Calculated properties

According to HISS, Ag on Si's site in 3C-SiC in F-43m (net spin 3 μB at charge 0 and 2 μB at charge -1) (remark: the spin is unsure; such values missed their lab check) has a 0 K emission peak width (FWHM) for capture of a CBM electron by the 0 charge state of 0.34 eV and a FWHM at 0 K of the luminescence from hole capture by a centre of charge -1 of 0.34 eV.